VSi2 (P6_222), free-standing 1.9 nm thick (0001) film, 9-layer slab at 300 K, current in the [11-20] direction, from site projections within atomic spheres by DFT-r2SCAN (remark: magnetic here, unlike the bulk, perhaps spuriously) => fraction of the ballistic conductance carried by layer 7 from the top (V/Si) 12.2 %, fraction of the ballistic conductance carried by layer 8 from the top (V/Si) 9.7 %, fraction of the ballistic conductance carried by layer 9 from the top (V/Si) 8.8 %
interstitial oxygen near the interface between amorphous Al2O3 and bixbyite In2O3(001), 0.0 Å into the amorphous Al2O3 from interface 2, bonded to 2 Al + 1 O at charge +2, bonded to 4 In at charge -2 by HISS (remark: one site in one model; a metastable level in HSE06; the defect moves or rebonds away from this site; its depth differs with its charge; the same calculation in HSE06 missed its lab check) => thermodynamic charge transition level ε(-1/-2) above the valence-band maximum of bixbyite In2O3 2.66 eV
GaAl7N8 (Cm), point defect Ag_Al, ordered alloy, Wyckoff position 2a, coordinated by 4 N at an average distance of 1.90 Å by DFT-r2SCAN (remark: the spin is unsure) => unpaired electron number in the q = +1 state 3, unpaired electron number in the q = 0 state 2, unpaired electron number in the q = -1 state 1, unpaired electron number in the q = -2 state 0.0, μ_Ag in the PAW sphere at defect charge state q = +1 0.56 μ_B, μ_Ag in the PAW sphere at defect charge state q = 0 0.45 μ_B
wurtzite-structure GaN containing 8.33 at.% zinc and 8.33 at.% hafnium relative to total cations, (0001) film, ε_xx = ε_yy = +2%, single SQS cell (Ga40Zn4Hf4N48) by DFT-PBEsol (remark: not checked against measurements) => lattice parameter a 3.288 Å, unit-cell edge c 5.133 Å
N(CH3)2 ligand loss from Al(N(CH3)2)F* to give AlF* and N(CH3)2* on the Al-terminated (10-11) surface of Ni2Al3 by RPBE//rev-vdW-DF2 (remark: this method puts whole depositions too far uphill) => ΔE of reaction with adsorbates at infinite separation -0.43 eV
reaction SiH* → H* + Si* on Si/Ti-terminated Ti5Si3(0001) by optB88-vdW//rev-vdW-DF2 (remark: the same calculation in rev-vdW-DF2 missed its lab check; the program warned about an electronic state; the barrier may be too low, as DFT didn't follow the whole path) => forward activation barrier from the adsorbed reactant 0.27 eV
t-Hf0.5Zr0.5O2:Lu (P42/nmc) with 6.25% Lu on the cation sublattice and 1.56% charge-compensating V_O on the O sublattice, in-plane lattice fixed to the polar phase's (001) plane at 0% biaxial strain, most stable orientation of this phase, one Hf15Zr15Lu2O63 special quasirandom structure by DFT (LDA) (remark: not checked against measurements; the tetragonal cell is distorted, and is tetragonal only on average) => length of the middle pseudocubic axis 5.019 Å
bare tetragonal SrTiO3(001), TiO2-ended, ordered monolayer of the phosphonic acid C6H7O3P (R-PO(OH)2 → RPO3H* + H*, R = phenyl, H* on a surface anion), 4.95 molecules per nm², 3 per cell by rev-vdW-DF2 (remark: this kind of calculation missed its lab check; such changes were mostly too negative; not every molecule is bonded to the surface; protons moved, so the layer isn't quite the equation's product) => coating-induced vacuum level shift without band bending -1.11 eV